DFT results

compound; symmetry; method; bulk modulus [GPa]
AgK₅O₂Se; P4/mmm, tetragonal; HISS; 27